Calculated properties

The recoil ejection of AlCl from the surface of initially clean Al(100) with 12.6 Cl atoms added per nm² (kick along the outward normal to the group fragment of 1 Al and 1 Cl as a whole with ligands that it shared with its neighbours, which has 4 Al-Al and 1 Cl-Al bonds to the surface and whose Al lies 3.74 Å below the highest atom, 1.27 nm² cell at 0 K, one trajectory after a recoil of 5.922 eV) was studied in r2SCAN molecular dynamics, where its magnetic moment within the fragment of 1 Al and 1 Cl's atomic spheres (at 113.7 fs) equals 0.00 μB, its magnetic moment within the fragment of 1 Al and 1 Cl's atomic spheres (at 135.8 fs) equals 0.00 μB, its magnetic moment within the fragment of 1 Al and 1 Cl's atomic spheres (at 161.96 fs) equals 0.00 μB, its magnetic moment within the fragment of 1 Al and 1 Cl's atomic spheres (at 200.39 fs) equals 0.00 μB and its magnetic moment within the fragment of 1 Al and 1 Cl's atomic spheres (at 247.09 fs) equals 0.00 μB.